First-principles data

Within AM05, the As_Se defect in kesterite Ag2ZnGeSe4 (1 out of 16) (remark: doubtful: it includes the strain energy of another functional's geometry) is found to have a substitution energy of 1.3 eV.